{"compound": "tetragonal ordered Ba0.1Sr0.1Ca0.8", "space_group": "P4/m, #83", "system": "(110) surface, 18.6-Å-thick slab", "method": "DFT-LDA", "remark": "doubtful: it includes the strain energy of another functional's geometry", "surface energy [J/m2]": 0.8}
{"compound": "rhombohedral ordered Zr0.5Ti0.5N", "space_group": "R-3m, #166", "system": "(10-10) surface, 5.3-Å-thick slab", "method": "GGA-PBE", "remark": "doubtful: it includes the strain energy of another functional's geometry", "surface energy [J/m2]": 2.7}
{"compound": "monoclinic NbAs2", "space_group": "C2/m, #12", "system": "(100) surface, 4.1-Å-thick slab", "method": "SevenNet-l3i5 (machine-learned potential)", "surface energy [J/m2]": 0.8}
{"compound": "orthorhombic ordered Hf0.5Zr0.5Si2", "space_group": "Amm2, #38", "system": "(010) surface, 5.5-Å-thick slab", "method": "PET-OMAD-S (machine-learned potential)", "surface energy [J/m2]": 2.1}
{"compound": "tetragonal TiYGe", "space_group": "P4/nmm, #129", "system": "(100) surface, 4.0-Å-thick slab", "method": "PET-OMat-S (machine-learned potential)", "surface energy [J/m2]": 1.4}
{"compound": "CdZnSeTe", "space_group": "R3m", "system": "(11-20) surface, 8.6 Å film", "method": "GGA-PBEsol", "surface energy [J/m2]": 0.3}
{"compound": "tetragonal CdSrSbF", "space_group": "P4/nmm, #129", "system": "(100) surface, 6.6-Å-thick slab", "method": "PBE+D3(BJ)", "remark": "doubtful: it includes the strain energy of another functional's geometry", "surface energy [J/m2]": 0.8}
{"compound": "orthorhombic ordered W0.75Mo0.25", "space_group": "Immm, #71", "system": "(010) surface, 9.0-Å-thick slab", "method": "EAM (force field)", "surface energy [J/m2]": 2.5}
{"compound": "HfNiSi2", "space_group": "Pmn21", "system": "(100) surface, 7.7 Å film", "method": "GGA-PBEsol", "remark": "doubtful: it includes the strain energy of another functional's geometry", "surface energy [J/m2]": 1.7}
{"compound": "monoclinic TaYO4", "space_group": "P21/c, #14", "system": "(001) surface, 11.3-Å-thick slab", "method": "GGA-PBE", "surface energy [J/m2]": 1.0}
{"compound": "hexagonal ordered Ta0.5Nb0.5P", "space_group": "P-6m2, #187", "system": "(11-20) surface, 9.9-Å-thick slab", "method": "GGA-PBEsol", "surface energy [J/m2]": 2.7}
{"compound": "bcc Fe", "space_group": "Im-3m, #229", "system": "(110) surface, 5.9-Å-thick slab", "measured": "Fe (Im-3m): mean surface energy = 2.1 J/m² (generally measured just below the melting point)", "method": "GGA-PBE", "remark": "doubtful: it includes the strain energy of another functional's geometry", "surface energy [J/m2]": 2.5}
{"compound": "h-Al2Ti", "system": "(010) surface, 6.0-Å-thick slab", "method": "GGA-PBEsol", "surface energy [J/m2]": 1.8}
{"compound": "Sr2PdO3", "space_group": "Immm", "system": "(010) surface, 6.0 Å film", "method": "CHGNet 0.3.0 (machine-learned potential)", "surface energy [J/m2]": 0.7}
{"compound": "delta-TiH2", "space_group": "Fm-3m", "system": "(111) surface, 15.3 Å film", "method": "r2SCAN meta-GGA", "surface energy [J/m2]": 1.3}
{"compound": "trigonal TiSi3C4", "space_group": "P3m1, #156", "system": "(11-20) surface, 4.7-Å-thick slab", "method": "PET-MAD-S 1.6 (machine-learned potential)", "surface energy [J/m2]": 2.5}
{"compound": "tetragonal IrTiO4", "space_group": "I-4m2, #119", "system": "(100) surface, 7.7-Å-thick slab", "method": "SevenNet-0 (machine-learned potential)", "surface energy [J/m2]": 0.6}
{"compound": "orthorhombic ordered W0.5Mo1.5N", "space_group": "Imm2, #44", "system": "(100) surface, 8.4-Å-thick slab", "method": "GGA-PBE", "remark": "doubtful: it includes the strain energy of another functional's geometry", "surface energy [J/m2]": 1.9}
{"compound": "orthorhombic TiSiO4", "space_group": "Cmmm, #65", "system": "(010) surface, 6.2-Å-thick slab", "method": "GGA-PBE", "remark": "doubtful: it includes the strain energy of another functional's geometry", "surface energy [J/m2]": 0.6}
{"compound": "orthorhombic ordered Ga0.8Al0.2Sb", "space_group": "Imm2, #44", "system": "(100) surface, 8.7-Å-thick slab", "method": "PET-MAD-S 1.6 (machine-learned potential)", "surface energy [J/m2]": 0.6}
{"compound": "matlockite-type SrFBr", "space_group": "P4/nmm", "system": "(100) surface, 10.5 Å film", "method": "GGA-PBE", "remark": "doubtful: it includes the strain energy of another functional's geometry", "surface energy [J/m2]": 0.4}
{"compound": "CrTaO4", "space_group": "I41md", "system": "(110) surface, 7.0 Å film", "method": "r2SCAN meta-GGA", "surface energy [J/m2]": 1.5}
{"compound": "TaSiC2", "space_group": "P63mc", "system": "(10-10) surface, 13.9 Å film", "method": "PET-MAD-S 1.6 (machine-learned potential)", "surface energy [J/m2]": 1.8}
{"compound": "trigonal MoHfCN", "space_group": "P3m1, #156", "system": "(11-20) surface, 8.9-Å-thick slab", "method": "DFT-LDA", "remark": "doubtful: it includes the strain energy of another functional's geometry", "surface energy [J/m2]": 3.2}